Simulation summary

[RPBE//rev-vdW-DF2] reaction NbH2Cp2* → NbH2(Cp)* + (Cp)* on Si-terminated NbSi2(10-12) (remark: a much lower path may exist; the saddle is mainly another motion than the bond's breaking): barrier height from the adsorbed reactant to the transition state = 2.18 eV